When AlInN2(11-20) surface (P3m1, trigonal) (film thickness 8.3 Å) is calculated with HSE06@PBE, the valence band maximum below the vacuum level is 6.08 eV.